{"formula": "clean W(110) compared with amorphous SiO2 with an OH density of 4.1 nm⁻²", "case": "initial uptake of HfCl4 after the inhibitor 1-hexene (100 Pa; a layer with a one-molecule gap in each cell wherever it stays), P_prec = 10 Pa", "xc": "transition-state theory on r2SCAN+rVV10 (no better than guessing on published processes)", "remark": "this method missed its lab check on sticking probabilities; first steps on ideal surfaces, not a film's selectivity; one patch of a glass that a learned potential made; the limits are for a further step that takes 1 s or no time; the slab has a lower form; this approach missed its lab check on selectivity; uptake on SiO2 is rough; uptake on W(110) is rough", "lower estimate of log10 of the relative uptake rate, W(110) vs. SiO2, at T = 250 °C": -4.2, "lower estimate of log10 of the relative uptake rate, W(110) vs. SiO2, at T = 350 °C": -6.3, "upper estimate of log10 of the uptake rate on W(110) relative to SiO2 at 250 °C": -0.3, "upper estimate of log10 of the uptake rate on W(110) relative to SiO2 at 350 °C": -0.8}